| Formula | Case | Method | Remark | Bader charge of Cl with the core hole (hole charge included) [e] | Extra electrons in the adsorbate's Bader volumes with the core hole relative to the ground state (overestimate of charge transfer) |
|---|---|---|---|---|---|
| Si(100)-(2×1), with one NH2 and one H on each dimer, and every NH2 on the same side of the row | Cl atom (in ClMoO2; bonded to Mo) of the adsorbed product of the step N-H* + MoO2Cl2 → N-MoO2Cl* + HCl, coverage 0.85 per nm² | r2SCAN on r2SCAN+rVV10 geometries | the product may have lower forms; less sure, as electrons probably drifted into a level that the hole pulls down | 0.10 | 0.35 |